Computed values

Calculations on tetragonal RuIr4 (space group I4/m, no. 87) with optB88-vdW yield a DOS within ~0.2 eV of EF of 0.889 states/eV per atom. With PBEsol, we obtain for the cubic RuCoCuAl(110) surface (space group F-43m, no. 216) (t_film = 4.1 Å) a DOS within ~0.2 eV of EF of 1.004 states/eV per atom, a spin polarization around the Fermi energy of -43.73 % and a highest spin moment of any atom of 1.587 μ_B. Calculations on the monoclinic CoAl2Si2(010) surface (space group C2/m, no. 12) (t_film = 5.5 Å) with LDA yield a DOS within ~0.2 eV of EF of 0.427 states/eV per atom. Calculations on the (110) surface of ScPtAgIn (space group F-43m) (9.3 Å film) with PBEsol (remark: doubtful) yield a DOS within ~0.2 eV of EF of 0.554 states/eV per atom. With MS1, we obtain for Ni3Si4 (space group C2/m) a DOS within ~0.2 eV of EF of 0.323 states/eV per atom. With vdW-DF3-opt2, we obtain for the tetragonal Mg2ScCu(100) surface (space group I4/mmm, no. 139) (t_film = 11.1 Å) (remark: doubtful) a DOS within ~0.2 eV of EF of 0.709 states/eV per atom. Calculations on the tetragonal FeCo4Ni4(001) surface (space group I4/mmm, no. 139) (t_film = 6.9 Å) with rev-vdW-DF2 yield a DOS within ~0.2 eV of EF of 1.394 states/eV per atom, a spin polarization around the Fermi energy of -74.21 % and a highest spin moment of any atom of 2.957 μ_B. With r2SCAN+rVV10, we obtain for the rhombohedral Co3Cu(11-20) surface (space group R-3m, no. 166) (t_film = 3.7 Å) a DOS within ~0.2 eV of EF of 0.699 states/eV per atom and a highest spin moment of any atom of 2.104 μ_B. With HSE12s, we obtain for the trigonal MoPd2Au2(10-10) surface (space group P-3m1, no. 164) (t_film = 4.8 Å) a DOS within ~0.2 eV of EF of 0.341 states/eV per atom. With r²SCAN, we obtain for the (100) surface of SrRuIrGa2 (space group I-4m2) (8.5 Å film) a DOS within ~0.2 eV of EF of 0.660 states/eV per atom. With HSE06, we obtain for the hexagonal Ti4InC2P(11-20) surface (space group P-6m2, no. 187) (t_film = 6.2 Å) a DOS within ~0.2 eV of EF of 0.439 states/eV per atom. With r²SCAN, we obtain for the tetragonal ZrCuGeAs(100) surface (space group P4/nmm, no. 129) (t_film = 5.5 Å) a DOS within ~0.2 eV of EF of 0.684 states/eV per atom. Calculations on the (11-20) surface of SrGa5 (space group P6/mmm) (11.4 Å film) with r²SCAN (remark: doubtful) yield a DOS within ~0.2 eV of EF of 0.448 states/eV per atom. With r²SCAN, we obtain for a nanosheet of monoclinic TaPtS2Se2 (space group Cm, no. 8) (4 layers thick) a DOS within ~0.2 eV of EF of 0.576 states/eV per atom. Calculations on the tetragonal Sc4TiSb5(110) surface (space group I4/mmm, no. 139) (t_film = 11.5 Å) with r²SCAN yield a DOS within ~0.2 eV of EF of 0.377 states/eV per atom. Calculations on the (0001) surface of Ca3Sn (space group P63/mmc) (11.1 Å film) with mBEEF yield a DOS within ~0.2 eV of EF of 0.646 states/eV per atom. Calculations on orthorhombic ErCoSi2 (space group Cmcm, no. 63) with PBEsol yield a DOS within ~0.2 eV of EF of 1.926 states/eV per atom, a spin polarization around the Fermi energy of -72.67 % and a highest spin moment of any atom of 2.567 μ_B. Calculations on the hexagonal AgF(10-10) surface (space group P63/mmc, no. 194) (t_film = 5.3 Å) with PBEsol yield a DOS within ~0.2 eV of EF of 0.234 states/eV per atom. With LDA, we obtain for orthorhombic SnSi3CGe3 (space group Amm2, no. 38) a DOS within ~0.2 eV of EF of 0.246 states/eV per atom. Calculations on the orthorhombic Ba3In2Ge2(100) surface (space group Immm, no. 71) (t_film = 11.2 Å) with r²SCAN yield a DOS within ~0.2 eV of EF of 1.005 states/eV per atom. With MS-PBEl, we obtain for the tetragonal ZrTiCoPd(110) surface (space group P4mm, no. 99) (t_film = 8.3 Å) a DOS within ~0.2 eV of EF of 0.834 states/eV per atom. With PBEsol, we obtain for hexagonal Pd3Ni (space group P63/mmc, no. 194) a DOS within ~0.2 eV of EF of 1.890 states/eV per atom, a spin polarization around the Fermi energy of -64.47 % and a highest spin moment of any atom of 0.942 μ_B. With HSE12s, we obtain for the (10-11) surface of Mo2Al (space group P-3m1) (11.0 Å film) a DOS within ~0.2 eV of EF of 0.422 states/eV per atom. With HSE06, we obtain for the orthorhombic Y2Ni2Ga(010) surface (space group Immm, no. 71) (t_film = 5.3 Å) a DOS within ~0.2 eV of EF of 0.674 states/eV per atom.